Relaxed structures from a DFT study of Al3Sc (Pm-3m); L12 structure, in hydrostatic tension

They can include metastable forms, forms that only their symmetry keeps from distorting, and reference structures, such as a clean host or a free molecule. Many lattices were held, and may come from another functional.

The crystal (Al3Sc), relaxed in r2SCAN with its hydrostatic tensile strain held at 0.8%:
{"group": "Pm-3m", "cell": {"a": 4.115}, "sites": [["Al", "3c", 0, 0.5, 0.5], ["Sc", "1a", 0, 0, 0]]}

The crystal (Al3Sc), relaxed in r2SCAN with its hydrostatic tensile strain held at 2%:
{"group": "Pm-3m", "cell": {"a": 4.164}, "sites": [["Al", "3c", 0, 0.5, 0.5], ["Sc", "1a", 0, 0, 0]]}

The crystal (Al3Sc), relaxed in r2SCAN with its hydrostatic tensile strain held at 4%:
{"group": "Pm-3m", "cell": {"a": 4.246}, "sites": [["Al", "3c", 0, 0.5, 0.5], ["Sc", "1a", 0, 0, 0]]}

The crystal (Al3Sc), relaxed in r2SCAN with its hydrostatic tensile strain held at 6%:
{"group": "Pm-3m", "cell": {"a": 4.328}, "sites": [["Al", "3c", 0, 0.5, 0.5], ["Sc", "1a", 0, 0, 0]]}

The crystal (Al3Sc), relaxed in r2SCAN with its hydrostatic tensile strain held at 8%:
{"group": "Pm-3m", "cell": {"a": 4.409}, "sites": [["Al", "3c", 0, 0.5, 0.5], ["Sc", "1a", 0, 0, 0]]}

The crystal (Al3Sc), relaxed in r2SCAN with its hydrostatic tensile strain held at 10%:
{"group": "Pm-3m", "cell": {"a": 4.491}, "sites": [["Al", "3c", 0, 0.5, 0.5], ["Sc", "1a", 0, 0, 0]]}

The crystal (Al3Sc), relaxed in r2SCAN with its hydrostatic tensile strain held at 12%:
{"group": "Pm-3m", "cell": {"a": 4.573}, "sites": [["Al", "3c", 0, 0.5, 0.5], ["Sc", "1a", 0, 0, 0]]}

The crystal (Al3Sc), relaxed in r2SCAN with its hydrostatic tensile strain held at 14%:
{"group": "Pm-3m", "cell": {"a": 4.654}, "sites": [["Al", "3c", 0, 0.5, 0.5], ["Sc", "1a", 0, 0, 0]]}

The crystal (Al3Sc), relaxed in r2SCAN with its hydrostatic tensile strain held at 16%:
{"group": "Pm-3m", "cell": {"a": 4.736}, "sites": [["Al", "3c", 0, 0.5, 0.5], ["Sc", "1a", 0, 0, 0]]}

The crystal (Al3Sc), relaxed in r2SCAN with its hydrostatic tensile strain held at 18%:
{"group": "Pm-3m", "cell": {"a": 4.818}, "sites": [["Al", "3c", 0, 0.5, 0.5], ["Sc", "1a", 0, 0, 0]]}

The crystal (Al3Sc), relaxed in r2SCAN with its hydrostatic tensile strain held at 20%:
{"group": "Pm-3m", "cell": {"a": 4.899}, "sites": [["Al", "3c", 0, 0.5, 0.5], ["Sc", "1a", 0, 0, 0]]}

The crystal (Al3Sc), relaxed in PBEsol with its hydrostatic tensile strain held at 0.8%:
{"group": "Pm-3m", "cell": {"a": 4.105}, "sites": [["Al", "3c", 0, 0.5, 0.5], ["Sc", "1a", 0, 0, 0]]}

The crystal (Al3Sc), relaxed in PBEsol with its hydrostatic tensile strain held at 2%:
{"group": "Pm-3m", "cell": {"a": 4.154}, "sites": [["Al", "3c", 0, 0.5, 0.5], ["Sc", "1a", 0, 0, 0]]}

The crystal (Al3Sc), relaxed in PBEsol with its hydrostatic tensile strain held at 4%:
{"group": "Pm-3m", "cell": {"a": 4.236}, "sites": [["Al", "3c", 0, 0.5, 0.5], ["Sc", "1a", 0, 0, 0]]}

The crystal (Al3Sc), relaxed in PBEsol with its hydrostatic tensile strain held at 6%:
{"group": "Pm-3m", "cell": {"a": 4.317}, "sites": [["Al", "3c", 0, 0.5, 0.5], ["Sc", "1a", 0, 0, 0]]}

The crystal (Al3Sc), relaxed in PBEsol with its hydrostatic tensile strain held at 8%:
{"group": "Pm-3m", "cell": {"a": 4.398}, "sites": [["Al", "3c", 0, 0.5, 0.5], ["Sc", "1a", 0, 0, 0]]}

The crystal (Al3Sc), relaxed in PBEsol with its hydrostatic tensile strain held at 10%:
{"group": "Pm-3m", "cell": {"a": 4.48}, "sites": [["Al", "3c", 0, 0.5, 0.5], ["Sc", "1a", 0, 0, 0]]}

The crystal (Al3Sc), relaxed in PBEsol with its hydrostatic tensile strain held at 12%:
{"group": "Pm-3m", "cell": {"a": 4.561}, "sites": [["Al", "3c", 0, 0.5, 0.5], ["Sc", "1a", 0, 0, 0]]}

The crystal (Al3Sc), relaxed in PBEsol with its hydrostatic tensile strain held at 14%:
{"group": "Pm-3m", "cell": {"a": 4.643}, "sites": [["Al", "3c", 0, 0.5, 0.5], ["Sc", "1a", 0, 0, 0]]}

The crystal (Al3Sc), relaxed in PBEsol with its hydrostatic tensile strain held at 16%:
{"group": "Pm-3m", "cell": {"a": 4.724}, "sites": [["Al", "3c", 0, 0.5, 0.5], ["Sc", "1a", 0, 0, 0]]}

The crystal (Al3Sc), relaxed in PBEsol with its hydrostatic tensile strain held at 18%:
{"group": "Pm-3m", "cell": {"a": 4.806}, "sites": [["Al", "3c", 0, 0.5, 0.5], ["Sc", "1a", 0, 0, 0]]}

The crystal (Al3Sc), relaxed in PBEsol with its hydrostatic tensile strain held at 20%:
{"group": "Pm-3m", "cell": {"a": 4.887}, "sites": [["Al", "3c", 0, 0.5, 0.5], ["Sc", "1a", 0, 0, 0]]}

The crystal (Al3Sc), relaxed in RPBE with its hydrostatic tensile strain held at 0.8%:
{"group": "Pm-3m", "cell": {"a": 4.169}, "sites": [["Al", "3c", 0, 0.5, 0.5], ["Sc", "1a", 0, 0, 0]]}

The crystal (Al3Sc), relaxed in RPBE with its hydrostatic tensile strain held at 2%:
{"group": "Pm-3m", "cell": {"a": 4.218}, "sites": [["Al", "3c", 0, 0.5, 0.5], ["Sc", "1a", 0, 0, 0]]}

The crystal (Al3Sc), relaxed in RPBE with its hydrostatic tensile strain held at 4%:
{"group": "Pm-3m", "cell": {"a": 4.301}, "sites": [["Al", "3c", 0, 0.5, 0.5], ["Sc", "1a", 0, 0, 0]]}

The crystal (Al3Sc), relaxed in RPBE with its hydrostatic tensile strain held at 6%:
{"group": "Pm-3m", "cell": {"a": 4.384}, "sites": [["Al", "3c", 0, 0.5, 0.5], ["Sc", "1a", 0, 0, 0]]}

The crystal (Al3Sc), relaxed in RPBE with its hydrostatic tensile strain held at 8%:
{"group": "Pm-3m", "cell": {"a": 4.467}, "sites": [["Al", "3c", 0, 0.5, 0.5], ["Sc", "1a", 0, 0, 0]]}

The crystal (Al3Sc), relaxed in RPBE with its hydrostatic tensile strain held at 10%:
{"group": "Pm-3m", "cell": {"a": 4.549}, "sites": [["Al", "3c", 0, 0.5, 0.5], ["Sc", "1a", 0, 0, 0]]}

The crystal (Al3Sc), relaxed in RPBE with its hydrostatic tensile strain held at 12%:
{"group": "Pm-3m", "cell": {"a": 4.632}, "sites": [["Al", "3c", 0, 0.5, 0.5], ["Sc", "1a", 0, 0, 0]]}

The crystal (Al3Sc), relaxed in RPBE with its hydrostatic tensile strain held at 14%:
{"group": "Pm-3m", "cell": {"a": 4.715}, "sites": [["Al", "3c", 0, 0.5, 0.5], ["Sc", "1a", 0, 0, 0]]}

The crystal (Al3Sc), relaxed in RPBE with its hydrostatic tensile strain held at 16%:
{"group": "Pm-3m", "cell": {"a": 4.797}, "sites": [["Al", "3c", 0, 0.5, 0.5], ["Sc", "1a", 0, 0, 0]]}

The crystal (Al3Sc), relaxed in RPBE with its hydrostatic tensile strain held at 18%:
{"group": "Pm-3m", "cell": {"a": 4.88}, "sites": [["Al", "3c", 0, 0.5, 0.5], ["Sc", "1a", 0, 0, 0]]}

The crystal (Al3Sc), relaxed in RPBE with its hydrostatic tensile strain held at 20%:
{"group": "Pm-3m", "cell": {"a": 4.963}, "sites": [["Al", "3c", 0, 0.5, 0.5], ["Sc", "1a", 0, 0, 0]]}
